First-principles data

DFT-r2SCAN predicts that Ti3Nb2Si4 (space group P21/c) has an abs. cross section per particle volume (small sphere in water, 400–700 nm) of 15 μm²/μm³ and an abs. cross section per particle volume (small sphere in water, 700–1350 nm) of 4.7 μm²/μm³. DFT-r2SCAN predicts that RhCo$_2$Mn$_3$As$_3$ (space group Amm2) has an average Bader volume of Mn of 11.0 Å³, an average Bader volume of Co of 11.8 Å³, an average Bader volume of Rh of 16.6 Å³ and an average Bader volume of As of 17.1 Å³. r²SCAN+rVV10 gives SnPb$_3$I$_2$Br$_6$ (space group C2/m) a ⟨q$_{Bader}$⟩(Pb) of 1.14 e, a ⟨q$_{Bader}$⟩(Sn) of 1.21 e, a ⟨q$_{Bader}$⟩(I) of -0.49 e and a ⟨q$_{Bader}$⟩(Br) of -0.61 e. DFT-r2SCAN gives La3MoC3 (space group Cmcm) a ⟨q$_{Bader}$⟩(La) of 1.53 e, a ⟨q$_{Bader}$⟩(Mo) of 0.69 e and a ⟨q$_{Bader}$⟩(C) of -1.76 e. DFT-r2SCAN gives ScMn2SiC (space group Cmcm) a Sc 3d electron count per atom (filled states) of 1.8, a scandium 3d band centre (filled states only, Fermi level at zero) of -2.59 eV, a Mn 3d electron count per atom (filled states) of 5.9, a manganese 3d band centre (filled states only, Fermi level at zero) of -2.40 eV, a Si 3p electron count per atom (filled states) of 3.1 and a silicon 3p band centre (filled states only, Fermi level at zero) of -3.64 eV. DFT-r2SCAN predicts that GaCu$_4$Y (space group Cmmm) has a bulk modulus K of 121 GPa. r²SCAN+rVV10 gives UAc$_2$NaSe$_6$ (space group R3) a ⟨q$_{Bader}$⟩(Na) of 0.85 e, a ⟨q$_{Bader}$⟩(Ac) of 2.06 e, a ⟨q$_{Bader}$⟩(U) of 2.02 e and a ⟨q$_{Bader}$⟩(Se) of -1.16 e. DFT-r2SCAN predicts that TaNb5W4 (space group P4/mmm) has an interband ε$_2$ at 0.5 eV of 72, an interband ε$_2$ at 0.75 eV of 31, an interband ε$_2$ at 1 eV of 21, an interband ε$_2$ at 1.25 eV of 19, an interband ε$_2$ at 1.5 eV of 20 and an interband ε$_2$ at 2 eV of 21. r²SCAN+rVV10 predicts that Ba$_3$Te (space group R-3m) has a minimum Ba–Te interatomic distance of 3.46 angstrom and a d$_{NN}$(Ba–Ba) of 4.73 angstrom. DFT-r2SCAN gives Er$_2$HoLi$_3$Se$_6$ (space group C2/m) an average electron effective mass of 0.44 mₑ. DFT-r2SCAN predicts that GaKH$_2$ (space group Cmcm) has a H 1s electron count per atom (filled states) of 1.2 and a centroid of the occupied H 1s PDOS (E$_{VBM}$ = 0) of -4.29 eV. r²SCAN+U predicts that NiTl$_2$GeO$_6$ (space group C2/m) has a minimum Ge–O interatomic distance of 1.89 angstrom, a minimum Ni–O interatomic distance of 2.04 angstrom and a minimum Tl–O interatomic distance of 2.11 angstrom. DFT-r2SCAN gives ordered Sr$_{0.5}$Ca$_{0.5}$Au$_3$ (space group Pm-3) (remark: elastically unstable) an elastic tensor component C$_{11}$ of 142 GPa, an elastic tensor component C$_{12}$ of 47.1 GPa and an elastic tensor component C$_{44}$ of -17.7 GPa. DFT-r2SCAN predicts that GaPd$_5$P (space group P4/mmm) has an abs. cross section per particle volume (small sphere in water, 400–700 nm) of 15 μm²/μm³ and an abs. cross section per particle volume (small sphere in water, 700–1350 nm) of 3.1 μm²/μm³. r²SCAN+rVV10 gives Ag$_2$Sr$_8$P (space group C2/m) an E$_{form}$ of -0.30 eV/atom. DFT-r2SCAN gives Ga$_4$MgCa (space group P-6m2) a Ga 4s electron count per atom (filled states) of 1.2, a gallium 4s band centre (filled states only, Fermi level at zero) of -6.90 eV, a Ga 4p electron count per atom (filled states) of 2.6 and a gallium 4p band centre (filled states only, Fermi level at zero) of -3.26 eV.